At the DFT-PBE level, InSc$_{2}$N$_{3}$ (space group Immm, No. 71) (-3.6% uniaxial strain along [100]) shows a static dielectric constant of 49.2.
According to DFT-PBEsol, ZnMgO$_{2}$ (space group R$\bar{3}$m, No. 166) (-2.4% biaxial strain in the (0001) plane) has a static dielectric constant of 14.3.
At the DFT-PBE level, LuAlO3 (space group R3c) shows a static dielectric constant of 16.3. In the lab, LuAlO3 (orthorhombic, Pnma) shows a static permittivity of 12 (film, accumulation capacitance).
At the DFT (LDA) level, B1 CaS shows a static dielectric constant of 11.4. In experiments on it, the static permittivity is 9.3.